Simulation summary

With r²SCAN+SOC, we obtain for AgCuV3 (Cmcm) a volume of 13.7 Å³/atom.